Calculated properties

intermetallic Ba2MgIn4Al3 (P-4m2)
functional: r²SCAN
elastic stiffness constant C11: 76.1 GPa
elastic stiffness constant C12: 28.2 GPa
elastic stiffness constant C13: 27.8 GPa
elastic stiffness constant C33: 87.7 GPa
elastic stiffness constant C44: 36.8 GPa
elastic stiffness constant C66: 30.6 GPa

intermetallic HfPd4Al3 (R-3m)
functional: r²SCAN
real part ε1 of the complex permittivity for 633 nm light: -1.2
imaginary part of the dielectric function at 633 nm: 18

Sc2Cu3Si (scandium copper silicide) (P63/mmc)
functional: r²SCAN
average net Bader charge per Sc atom: 1.50 e
average net Bader charge per Cu atom: -0.72 e
average net Bader charge per Si atom: -0.84 e

Mn5As (C2/m)
functional: r²SCAN
D(EF): 0.59 per eV per atom

LaRhGe (P21/c)
functional: r²SCAN
reflectivity (450 nm): 50 %
reflectivity (550 nm): 51 %
reflectivity (633 nm): 51 %
reflectivity (650 nm): 51 %

K3Nd2SbTe6 (C2/m)
functional: r2SCAN+rVV10
cell volume per atom: 36 Å³/atom

intermetallic Ag3Zn2 (Fdd2)
functional: r²SCAN
plasma frequency: 6.92 eV
√⟨v_F²⟩: 11.5 ×10⁵ m/s
bulk resistivity × electron mean free path: 12.4 ×10⁻¹⁶ Ω m²
lowest plasma frequency ωp: 6.55 eV
largest principal plasma frequency: 7.20 eV
electrical resistivity times electron mean free path (ρ·λ) for transport along the best axis: 11.8 ×10⁻¹⁶ Ω m²

MgPtCl6 (magnesium platinum chloride) (C2/m)
functional: r2SCAN with spin–orbit coupling
spin splitting ΔEVB: 0.00 meV
valence-band spin-splitting coefficient α: 0.00 eV Å
energy separation of the spin-split conduction bands: 0.00 meV
CB spin-splitting coefficient α: 0.00 eV Å

CsCeHg2Br8 (P-1)
functional: r2SCAN+rVV10
depth of the opposite-spin VBM below the overall VBM: 1.59 eV
energy of the other spin channel's band edge above the conduction band minimum: 0.01 eV

PuZrF7 (plutonium zirconium fluoride) (P21)
functional: r2SCAN+U
mean atoms-in-molecules (AIM) basin volume for Pu: 17.8 Å³
mean atoms-in-molecules (AIM) basin volume for Zr: 9.9 Å³
mean atoms-in-molecules (AIM) basin volume for F: 16.3 Å³

CaHf(SO4)3 (R3c)
functional: r2SCAN with spin–orbit coupling
r2SCAN band gap with spin-orbit coupling: 5.35 eV

BaMnS3 (barium manganese sulfide) (Pnma)
functional: r²SCAN
average net Bader charge per Ba atom: 1.55 e
average net Bader charge per Mn atom: 1.34 e
average net Bader charge per S atom: -0.96 e